Computed values

formula	symmetry	case	theory	result
ordered Ge0.25Si0.75	P-4m2, #115	biaxial ε∥ = -3%, (001) plane	DFT-PBEsol	lattice constant a 3.772 Å; lattice constant c 5.624 Å; density 3.256 g/cm³; mean distance to the nearest neighbour 2.343 Å; shortest distance from Si to its first shell of neighbours 2.334 Å; longest distance from Si to its first shell of neighbours 2.371 Å
Na2SnPbI6	P4/mmm	-	DFT-PBEsol	lattice constant a 8.699 Å; lattice constant c 6.180 Å; density 4.024 g/cm³; mean distance to the nearest neighbour 3.319 Å; shortest distance from Sn to its first shell of neighbours 3.045 Å; longest distance from Sn to its first shell of neighbours 3.090 Å
NbZrPb2O6	P4/mmm, #123	at p = 9 GPa	DFT-PBE	lattice constant a 4.069 Å; lattice constant c 8.145 Å; density 8.554 g/cm³; mean distance to the nearest neighbour 2.188 Å
Ga2CoMn	I4/mmm, #139	uniaxial [001] strain of -0.75%	DFT-PBEsol	lattice constant a 3.886 Å; lattice constant c 6.556 Å; density 8.495 g/cm³; mean distance to the nearest neighbour 2.542 Å; shortest distance from Co to its first shell of neighbours 2.542 Å; longest distance from Co to its first shell of neighbours 2.748 Å